| compound | symmetry | functional | resistivity × MFP, worst axis [×10⁻¹⁶ Ω m²] |
|---|---|---|---|
| ScNi2As2 | P4/nmm | r²SCAN | 39.9 |
| Zr6C4As | Cmcm | r²SCAN | 97.5 |